When CoRuAs4 (P2/m) is calculated with DFT-r2SCAN, the incompressibility is 149 GPa.

We ran DFT-r2SCAN on Be$_4$Rh$_3$Fe$_2$Si (P4/mmm, No. 123) and found that its average volume per atom is 10 A^3/atom.

When Sc$_2$Ge$_2$TeF$_{13}$ (P2$_1$/c, No. 14) is calculated with DFT-HSE06, the calculated band-gap energy is 1.8 eV.

We ran AMSET (on r2SCAN's bands) on InCd$_2$LiTe$_4$ (I$\bar{4}$2m, No. 121) and found that its electron mobility in the cell is 253.5 cm²/(V s) and its hole drift mobility in the PV cell is 33.8 cm²/(V s).

When PtAl4Ge5 (Cmcm) is calculated with DFT-r2SCAN, the crystallographic density D$_x$ is 5.33 g/cm³, the signed distance to the hull of all other phases (positive above) is 20 meV/atom, the cohesive energy of the solid is 4.23 eV atom⁻¹ and the D(E$_F$) is 0.22 per eV per atom.

We ran r2SCAN+rVV10 on SnZr$_2$MgO$_6$ (P2$_1$/m, No. 11) and found that its average volume per atom is 13 A^3/atom.

When ZnAlCrO4 (Imma) is calculated with r2SCAN+U, the average volume per atom is 10 A^3/atom.

We ran the RPA on formation and cohesion (on r2SCAN's orbitals) on Sn$_2$Nb$_2$Zr$_3$Si (Ima2, No. 46) and found that its cohesive energy in the random-phase approximation is 5.97 eV atom⁻¹.

We ran r2SCAN+rVV10 on MgBaAsF (R$\bar{3}$m, No. 166) and found that its crystallographic density D$_x$ is 4.42 g/cm³, its signed distance to the hull of all other phases (positive above) is 55 meV/atom and its cohesive energy of the solid is 4.29 eV atom⁻¹.

We ran r2SCAN+U on Cu4OsNb3O12 (R-3) and found that its average volume per atom is 11 A^3/atom.

We ran DFT-r2SCAN on V$_2$HfSc$_4$Li$_2$N$_8$ (Pc, No. 7) and found that its largest atom-resolved magnetic moment is 1.30 μ_B, its net magnetization is 0.10 T, its magnitude of the spin polarization at the Fermi level is 10 % and its energy of the lowest non-ferromagnetic order relative to the ferromagnetic state is -32 meV per magnetic atom.

In the lab, MgF2 (P42/mnm) shows an optical gap of 11.8 eV (single crystal, approximate one-photon absorption edge). When rutile MgF2 (P42/mnm) is calculated with an optimally tuned hybrid, the calculated band-gap energy is 13.5 eV.

When ZnMg$_3$O$_4$ (Cm, No. 8) is calculated with DFT-r2SCAN, the crystallographic density D$_x$ is 3.56 g/cm³, the signed distance to the hull of all other phases (positive above) is 82 meV/atom and the cohesive energy of the solid is 4.80 eV atom⁻¹.

We ran DFT-HSE06 on InLiSe$_2$ (R$\bar{3}$m, No. 166) and found that its average volume per atom is 22 A^3/atom.

We ran DFT-r2SCAN on a (10$\bar{1}$1)-oriented TiKS$_2$ surface (R$\bar{3}$m, No. 166) and found that its WF is 2.3 eV.

We ran PBEsol+DMFT at 600 K with a fixed double counting on Fe$_2$TcP (I$\bar{4}$, No. 82) (double counting: fixed, bands: pbesol, kelvin: 600) and found that its magnetic-ion contribution to the states at the poorer edge of the DMFT gap (0 if there is no gap or a wide band sets it) is 0.00 %.